Experimentally, VSi2 (P6222) has a formation enthalpy of -30 kcal/mol (298 K). Calculations on C40 VSi2 in P6_222 with RPA@r2SCAN yield a formation energy of -0.40 eV/atom.
Calculations on Mg2Zn3SSe4 in Cm with rVV10 (remark: doubtful: it includes the strain energy of another functional's geometry) yield a formation energy of -0.96 eV/atom.
Calculations on Au2In2SnSb in R3m with r2SCAN yield a formation energy of -0.14 eV/atom.
With r2SCAN, we obtain for InPS in P2_1/m a formation energy of -0.39 eV/atom.
Calculations on InGa3SbAs3 in Pm with LDA (remark: doubtful: it includes the strain energy of another functional's geometry) yield a formation energy of -0.22 eV/atom.
Calculations on NbSi in Pnma with optB88-vdW (remark: doubtful: it includes the strain energy of another functional's geometry) yield a formation energy of -0.43 eV/atom.
Calculations on Cu3MoAs2 in P-4m2 with PET-OMat-S (machine-learned potential) yield a formation energy of 0.04 eV/atom.
Calculations on Sc2Ag3 in I4/mmm with HSE06 yield a formation energy of -0.29 eV/atom.